Computed values

Within PBEsol, Ag4In3Sn3 [No. 156] is found to have a D(E) averaged from about 0.2 eV below to about 0.2 eV above EF of 0.329 states/eV per atom.
Within PBEsol, TiAl3-type Pd3In (-2% biaxial strain in the (001) plane) is found to have a D(E) averaged from about 0.2 eV below to about 0.2 eV above EF of 0.527 states/eV per atom, an average Fermi velocity of 5.347 10⁵ m/s, an E(ε) − E(0) of 5.535 meV atom⁻¹ and a mean biaxial stress (tension positive) of -2.622 GPa.
Within HSE06, NbWRu2Rh2 [No. 44] is found to have a D(E) averaged from about 0.2 eV below to about 0.2 eV above EF of 0.809 states/eV per atom.
Within r2SCAN, ZrIrZn5 [No. 123] is found to have a D(E) averaged from about 0.2 eV below to about 0.2 eV above EF of 0.316 states/eV per atom.
PdO2F [No. 20] (+1.5% biaxial strain in the (010) plane) was studied in r2SCAN+SOC, where its D(E) averaged from about 0.2 eV below to about 0.2 eV above EF equals 0.473 states/eV per atom, its E(ε) − E(0) equals 2.431 meV atom⁻¹ and its mean biaxial stress (tension positive) equals 2.151 GPa.
Within AM05, CrSn2 [No. 180] is found to have a D(E) averaged from about 0.2 eV below to about 0.2 eV above EF of 0.817 states/eV per atom, an electron spin polarization in an energy window around EF of -1.67 % and a maximum atom-resolved spin moment of 3.405 μB.
Mg3LiCu2 [No. 123] was studied in LDA, where its D(E) averaged from about 0.2 eV below to about 0.2 eV above EF equals 0.342 states/eV per atom.
Within LDA (VWN), Pt [Fm-3m] is found to have a D(E) averaged from about 0.2 eV below to about 0.2 eV above EF of 1.768 states/eV per atom and an average Fermi velocity of 4.383 10⁵ m/s.
MoInOF2 [P4/mmm] was studied in MS0, where its D(E) averaged from about 0.2 eV below to about 0.2 eV above EF equals 0.485 states/eV per atom.
Zr4N2SbS [No. 187] was studied in vdW-DF, where its D(E) averaged from about 0.2 eV below to about 0.2 eV above EF equals 0.381 states/eV per atom.
Rh2Mg3 [P-3m1] was studied in PBEsol, where its D(E) averaged from about 0.2 eV below to about 0.2 eV above EF equals 0.380 states/eV per atom.
FePt6Hg [P4/mmm] was studied in LDA, where its D(E) averaged from about 0.2 eV below to about 0.2 eV above EF equals 0.846 states/eV per atom, its electron spin polarization in an energy window around EF equals -6.00 % and its maximum atom-resolved spin moment equals 3.181 μB.
Within AM05, Tl2WF6 [No. 164] (on the lattice of Tl2CrF6) is found to have a D(E) averaged from about 0.2 eV below to about 0.2 eV above EF of 1.701 states/eV per atom.
Within HSE06, Sr2Pd3CuBi4 [No. 115] is found to have a D(E) averaged from about 0.2 eV below to about 0.2 eV above EF of 0.387 states/eV per atom.
Within PBEsol, Ir6NiRu [No. 65] (+2.4% biaxial strain in the (001) plane, other dimensions held) (remark: doubtful: the average over energy may be far from the value at the Fermi level itself, and can even change the other way) is found to have a D(E) averaged from about 0.2 eV below to about 0.2 eV above EF of 1.175 states/eV per atom.
Ti3SeTe5 [P3m1] (+3% shear strain between [1-100] and [11-20]) was studied in r2SCAN+D3(BJ), where its D(E) averaged from about 0.2 eV below to about 0.2 eV above EF equals 0.404 states/eV per atom, its E(ε) − E(0) equals 2.325 meV atom⁻¹ and its shear stress τ equals 1.000 GPa.